DFT results

At the r2SCAN meta-GGA level, Ba4Mg in C2/m shows a formation energy of -0.03 eV per atom.

At the r2SCAN meta-GGA level, MgCu5 in R32 shows a formation energy of 0.00 eV per atom.

At the r2SCAN meta-GGA level, HfPdGa2 in Pnma shows a formation energy of -0.65 eV per atom.

At the HSE06 hybrid DFT level, SiTe8S7O32 in P1 shows a formation energy of -1.04 eV per atom.

According to r2SCAN meta-GGA, Ni4AlGe3 in Cm has a formation energy of -0.32 eV per atom.

According to r2SCAN meta-GGA, Sc3Ir4In in R-3m has a formation energy of -0.93 eV per atom.

At the r2SCAN+rVV10 level, Sr2BeO3 in Cmce shows a formation energy of -3.03 eV per atom.

At the r2SCAN meta-GGA level, BaTi(PO4)2 in C2/m shows a formation energy of -2.97 eV per atom.

At the r2SCAN meta-GGA level, CuP2 in P21/c shows a formation energy of -0.17 eV per atom. In experiments on it, the formation enthalpy is -29 kcal/mol (298 K).

According to r2SCAN meta-GGA, CsC2N3 in Pbcm has a formation energy of -0.13 eV per atom.

At the r2SCAN meta-GGA level, Ta2Al2C in P-3m1 shows a formation energy of -0.36 eV per atom.

At the HSE06+D3 level, Na2PtSe2 in Cmc21 shows a formation energy of -0.97 eV per atom.

At the r2SCAN meta-GGA level, CeCo2Si2 in I4/mmm shows a formation energy of -0.70 eV per atom.

At the r2SCAN+rVV10 level, ordered HgSe0.25S0.75 in P-43m shows a formation energy of -0.20 eV per atom.

According to HSEsol, Rb8Na16NbSb7Se32 in I-42m has a formation energy of -0.91 eV per atom.

At the r2SCAN meta-GGA level, ZrMn6GaSn5 in P-6m2 shows a formation energy of -0.16 eV per atom.

At the r2SCAN meta-GGA level, La4PtCu3 in Pm shows a formation energy of -0.44 eV per atom.

At the r2SCAN meta-GGA level, scheelite-type NaDyW2O8 in I-4 shows a formation energy of -2.75 eV per atom.

According to r2SCAN meta-GGA, Sr2Cd3Ga in Cm has a formation energy of -0.42 eV per atom.

At the r2SCAN+rVV10 level, BaPm2F8 in C2/m shows a formation energy of -4.44 eV per atom.

At the HSE06 hybrid DFT level, ZnMnGeO4 in Pnma shows a formation energy of -1.75 eV per atom.

At the r2SCAN meta-GGA level, Ti5Sb in Cmmm shows a formation energy of -0.27 eV per atom.

At the r2SCAN+rVV10 level, CoGe3S8F48 in C2/m shows a formation energy of -2.02 eV per atom.

At the HSE06 hybrid DFT level, Ba2In2O5 in Pbam shows a formation energy of -2.09 eV per atom.